First-principles data

FrCdICl2 in P4/mmm by LAK (remark: doubtful: the cell and its end members may not have kept one structure) => alloy formation enthalpy from the Pm3̄m parent compounds FrCdCl₃ and FrCdI₃ 43.85 meV/atom
tetragonal CdFrI₂Cl in P4/mmm, #123 by hybrid DFT (HSE06) (remark: doubtful: the cell and its end members may not have kept one structure) => alloy formation enthalpy from the Pm3̄m parent compounds FrCdCl₃ and FrCdI₃ 20.54 meV/atom